Calculated properties

## spinel CdAl2S4
r²SCAN results
calculated density: 3.58 g/cm^3
energy relative to competing phases: 23 meV per atom
atomisation energy per atom: 4.01 eV per atom
lab value: density 3.65 g/cm³ (spinel, high-pressure phase, made at 4.5 GPa and 400 C, X-ray density)

## Cs2BrCl5 in P21/m
r²SCAN results
calculated density: 3.07 g/cm^3
energy relative to competing phases: 0 meV per atom
atomisation energy per atom: 2.41 eV per atom

## hexagonal Sr3Nb3Mo4S14F3 in P-6
r²SCAN results
calculated density: 4.32 g/cm^3
energy relative to competing phases: 49 meV per atom
atomisation energy per atom: 5.11 eV per atom

## orthorhombic BaSrZnTe3 in Pnma
r²SCAN results
calculated density: 5.16 g/cm^3
atomisation energy per atom: 3.56 eV per atom

## orthorhombic CdZn2Ge3As2P4 in Fdd2
r²SCAN results
calculated density: 4.72 g/cm^3
energy relative to competing phases: 24 meV per atom
atomisation energy per atom: 3.13 eV per atom

## orthorhombic Li3Cu in Pnma
r²SCAN results
calculated density: 2.06 g/cm^3
energy relative to competing phases: 105 meV per atom
atomisation energy per atom: 2.07 eV per atom
D(E_F): 0.31 per eV per atom

## tetragonal KBa2SiO4F in I4/mcm
r²SCAN results
calculated density: 4.71 g/cm^3
energy relative to competing phases: 44 meV per atom
atomisation energy per atom: 5.55 eV per atom

## Fe4Al3Ge in P4/mmm
r²SCAN results
calculated density: 6.35 g/cm^3
energy relative to competing phases: 127 meV per atom
atomisation energy per atom: 4.24 eV per atom
D(E_F): 0.63 per eV per atom

## tetragonal Pb5Te4I in I4/m
r²SCAN results
calculated density: 7.72 g/cm^3
energy relative to competing phases: 85 meV per atom
atomisation energy per atom: 2.88 eV per atom
D(E_F): 0.54 per eV per atom

## tetragonal Zr3Al2 in P42/mnm
r²SCAN results
calculated density: 5.31 g/cm^3
energy relative to competing phases: 37 meV per atom
atomisation energy per atom: 5.29 eV per atom
D(E_F): 0.96 per eV per atom
lab value: density 5.34 g/cm³ (X-ray density)

## hexagonal LuMoC2 in P63/mmc
r²SCAN results
calculated density: 10.30 g/cm^3
energy relative to competing phases: 67 meV per atom
atomisation energy per atom: 6.64 eV per atom
D(E_F): 0.48 per eV per atom

## trigonal ScAsS in P-3m1
r²SCAN results
calculated density: 3.71 g/cm^3
energy relative to competing phases: 427 meV per atom
atomisation energy per atom: 4.43 eV per atom
D(E_F): 0.65 per eV per atom

## cubic ScHfOsIr in F-43m
r²SCAN results
calculated density: 14.95 g/cm^3
energy relative to competing phases: 37 meV per atom
atomisation energy per atom: 7.32 eV per atom
D(E_F): 0.13 per eV per atom

## TiCu3 in P4/nmm
r²SCAN results
calculated density: 7.71 g/cm^3
energy relative to competing phases: 73 meV per atom
atomisation energy per atom: 4.12 eV per atom
D(E_F): 0.40 per eV per atom

## Sc3WN in Pm-3m
r²SCAN results
calculated density: 6.56 g/cm^3
energy relative to competing phases: 399 meV per atom
atomisation energy per atom: 5.45 eV per atom
D(E_F): 1.05 per eV per atom

## orthorhombic Ca2TcC2 in Pnma
PBEsol results
calculated density: 3.88 g/cm^3
D(E_F): 0.21 per eV per atom

## cubic LiMg4Cu4Ge4 in P-43m
PBEsol results
calculated density: 5.20 g/cm^3
energy relative to competing phases: 47 meV per atom
D(E_F): 0.29 per eV per atom

## Re3H in P-3m1
r²SCAN results
calculated density: 20.27 g/cm^3
energy relative to competing phases: 19 meV per atom
atomisation energy per atom: 6.22 eV per atom
D(E_F): 0.46 per eV per atom

## BeAl2SiO6 in P21/c
r²SCAN results
calculated density: 3.64 g/cm^3
energy relative to competing phases: 48 meV per atom
atomisation energy per atom: 6.39 eV per atom

## orthorhombic Na3OI in Pnma
r²SCAN results
calculated density: 3.05 g/cm^3
atomisation energy per atom: 2.80 eV per atom

## rhombohedral Li2In3Ge3 in R-3m
r²SCAN results
calculated density: 5.23 g/cm^3
atomisation energy per atom: 2.94 eV per atom
D(E_F): 0.141 per eV per atom

## trigonal LuMg2S3 in P-3m1
r²SCAN results
calculated density: 4.86 g/cm^3
energy relative to competing phases: 86 meV per atom
atomisation energy per atom: 4.51 eV per atom
D(E_F): 0.19 per eV per atom

## monoclinic InAlSe3 in Cm
r²SCAN+rVV10 results
calculated density: 4.69 g/cm^3
energy relative to competing phases: 28 meV per atom
atomisation energy per atom: 3.72 eV per atom

## monoclinic KLuW2O8 in C2/c
r²SCAN results
calculated density: 7.64 g/cm^3
energy relative to competing phases: -43 meV per atom
atomisation energy per atom: 6.41 eV per atom

## rhombohedral Fe5Co4Al in R3m
r²SCAN results
calculated density: 7.90 g/cm^3
energy relative to competing phases: 14 meV per atom
atomisation energy per atom: 4.82 eV per atom
D(E_F): 0.47 per eV per atom

## orthorhombic W2MoReC4 in Amm2
r²SCAN results
calculated density: 14.12 g/cm^3
energy relative to competing phases: 14 meV per atom
atomisation energy per atom: 7.58 eV per atom
D(E_F): 0.18 per eV per atom

## tetragonal NaLaThRuAsO2Te in P4/nmm
r²SCAN results
calculated density: 7.51 g/cm^3
energy relative to competing phases: 92 meV per atom
atomisation energy per atom: 5.74 eV per atom
D(E_F): 0.24 per eV per atom

## NbTeI in R3m
r²SCAN+rVV10 results
calculated density: 6.60 g/cm^3
energy relative to competing phases: 10 meV per atom
atomisation energy per atom: 4.19 eV per atom

## tetragonal MgGeTeO6 in P42nm
r²SCAN results
calculated density: 5.75 g/cm^3
atomisation energy per atom: 4.55 eV per atom

## tetragonal Nb2WO3 in P4/mmm
r²SCAN results
calculated density: 9.48 g/cm^3
energy relative to competing phases: 292 meV per atom
atomisation energy per atom: 6.76 eV per atom
D(E_F): 0.44 per eV per atom

## Cu3MgO4 in P42/m
r²SCAN+U results
calculated density: 5.74 g/cm^3
energy relative to competing phases: 95 meV per atom

## orthorhombic ZnBeO2 in Pna21
r²SCAN results
calculated density: 4.92 g/cm^3
energy relative to competing phases: 38 meV per atom
atomisation energy per atom: 5.01 eV per atom